DFT results

We ran HSE06-D3//r2SCAN+rVV10 on SiF4 on the siloxane-terminated α-quartz SiO2(0001) surface (coverage 0.70 per nm², intact) (remark: not checked against measurements) and found that its ΔE_ads (negative means binding) is -0.27 eV.